Formula	System	Method	Remark	Standard Gibbs energy change at 25 °C [kJ/mol]
the aqueous conversion of [CeF2(OH)(H2O)5]⁺ (dodecahedral, singlet) to [CeF2(OH)(H2O)4]⁺ (capped trigonal prismatic, singlet)	balanced by liquid water	LC-ωPBE-D3(BJ)/SMD//B3LYP-D4 with no outer waters	not checked against measurements	-7.6
aqueous conversion of [Cd(C6H6O7)(H2O)3] (distorted octahedral, singlet, ligand bound by 1 alcohol OH and 2 carboxyl O, protonated at carboxyl O and coordinated alcohol O) to [Cd(C6H6O7)(H2O)5] (octahedral, singlet, ligand bound by 1 carboxyl O, protonated at alcohol O and carboxyl O)	balanced by liquid water; ligand, in any protonation state: citrate	r2SCAN-D4/SMD//B3LYP-D4 with no outer waters	not checked against measurements	12.1
aqueous conversion of [TaO(C2H4NO2)2(OH)2]⁻ (pentagonal bipyramidal, singlet, ligand bound by 2 amine N and 2 carboxyl O) to [TaO(C2H4NO2)(C2H5NO2)(OH)3]⁻ (octahedral, singlet, ligand bound by 2 carboxyl O, protonated at amine N)	balanced by liquid water; ligand, in any protonation state: glycinate	PBE0-D3(BJ)/SMD//B3LYP-D4 with no outer waters	not checked against measurements	18.9
the aqueous conversion of [WF(OH)5]²⁻ (octahedral, triplet) to [WO2F(OH)]²⁻ (square planar, singlet)	balanced by liquid water	r2SCAN-D4/SMD//B3LYP-D4 with no outer waters	not checked against measurements	-0.1
aqueous conversion of [Hg(C5H7O2)(OH)(H2O)] (T-shaped, singlet, ligand bound by 1 C) to [Hg(C5H7O2)(OH)] (linear, singlet, ligand bound by 1 C)	balanced by liquid water; ligand, in any protonation state: acetylacetonate	ωB97M-V/SMD//B3LYP-D4 with 12 explicit outer waters and a learned potential's vibrations	not checked against measurements; unsure by about 10 kJ/mol	0.0
aqueous conversion of [Mn(C3H2O4)(OH)(H2O)3]⁻ (trigonal bipyramidal, sextet, ligand bound by 1 carboxyl O) to [Mn(C3H2O4)(OH)(H2O)2]⁻ (trigonal bipyramidal, sextet, ligand bound by 2 carboxyl O)	balanced by liquid water; ligand, in any protonation state: malonate	r2SCAN-D4/SMD//B3LYP-D4 with no outer waters	not checked against measurements	-12.4
aqueous conversion of [Fe(C2H3O2)3(H2O)3] (octahedral, sextet, ligand bound by 3 carboxyl O) to [Fe(C2H3O2)3(H2O)2] (pentagonal bipyramidal, sextet, ligand bound by 5 carboxyl O)	balanced by liquid water; ligand, in any protonation state: acetate	PBE0-D3(BJ)/SMD//B3LYP-D4 with no outer waters	not checked against measurements	19.5
aqueous conversion of [Mg(C5H7O2)(OH)(H2O)3] (octahedral, singlet, ligand bound by 2 carbonyl O) to [Mg(C5H7O2)(OH)(H2O)2] (trigonal bipyramidal, singlet, ligand bound by 2 carbonyl O)	balanced by liquid water; ligand, in any protonation state: acetylacetonate	ωB97M-V/SMD//B3LYP-D4 with no outer waters	not checked against measurements	1.7
aqueous conversion of [Y(C4H3O6)(H2O)6] (capped square antiprismatic, singlet, ligand bound by 1 alcohol O and 2 carboxyl O, protonated at alcohol O) to [Y(C4H3O6)(H2O)4] (capped trigonal prismatic, singlet, ligand bound by 1 alcohol O and 2 carboxyl O, protonated at alcohol O)	balanced by liquid water; ligand, in any protonation state: L-tartrate	ωB97M-V/SMD//B3LYP-D4 with no outer waters	not checked against measurements	-9.6
aqueous conversion of [Au(C3H3O4)(H2O)3]²⁺ (square planar, singlet, ligand bound by 1 carboxyl O, protonated at carboxyl O) to [Au(C3H4O4)(OH)(H2O)]²⁺ (square planar, singlet, ligand bound by 2 carboxyl O, protonated at carboxyl O ×2)	balanced by liquid water; ligand, in any protonation state: malonate	LC-ωPBE-D3(BJ)/SMD//B3LYP-D4 with no outer waters	not checked against measurements	6.2
the aqueous conversion of [Cd(C4H4O6)(H2O)5] (capped trigonal prismatic, singlet, ligand bound by 1 alcohol OH and 1 carboxyl O, protonated at alcohol O and coordinated alcohol O) to [Cd(C4H4O6)(H2O)4] (octahedral, singlet, ligand bound by 2 carboxyl O, protonated at alcohol O ×2)	balanced by liquid water; ligand, in any protonation state: L-tartrate	PBE0-D3(BJ)/SMD//B3LYP-D4 with no outer waters	not checked against measurements	-15.1
aqueous conversion of [Si(C9H6NO)(OH)4]⁻ (trigonal bipyramidal, singlet, ligand bound by 1 phenolic O) to [SiO(C9H6NO)(OH)2]⁻ (tetrahedral, singlet, ligand bound by 1 phenolic O)	balanced by liquid water; ligand, in any protonation state: 8-hydroxyquinolinate	PBE0-D3(BJ)/SMD//B3LYP-D4 with no outer waters	not checked against measurements	-5.8
aqueous conversion of [Mn(HSO4)(H2O)5]⁺ (octahedral, sextet, ligand bound by 1 sulfuryl O, protonated at sulfuryl O) to [Mn(HSO4)(H2O)4]⁺ (octahedral, sextet, ligand bound by 2 sulfuryl O, protonated at sulfuryl O)	balanced by liquid water; ligand, in any protonation state: sulfate	ωB97M-V/SMD//B3LYP-D4 with no outer waters	not checked against measurements	15.8
aqueous conversion of [Mn(NO3)2(H2O)4] (pentagonal bipyramidal, sextet, ligand bound by 3 O) to [Mn(NO3)2(H2O)2] (octahedral, sextet, ligand bound by 4 O)	balanced by liquid water; ligand, in any protonation state: nitrate	LC-ωPBE-D3(BJ)/SMD//B3LYP-D4 with no outer waters	not checked against measurements	0.5
aqueous conversion of [MoO2(C3H2O4)(C3H3O4)(OH)]²⁻ (distorted octahedral, singlet, ligand bound by 3 carboxyl O, protonated at carboxyl O) to [MoO2(C3H2O4)2]²⁻ (octahedral, singlet, ligand bound by 4 carboxyl O)	balanced by liquid water; ligand, in any protonation state: malonate	PBE0-D3(BJ)/SMD//B3LYP-D4 with no outer waters	not checked against measurements	-4.1
aqueous conversion of [Ti(NH3)(OH)4(H2O)] (distorted octahedral, singlet) to [TiO(NH3)(OH)2] (tetrahedral, singlet)	balanced by liquid water	PBE0-D3(BJ)/SMD//B3LYP-D4 with no outer waters	not checked against measurements	-2.9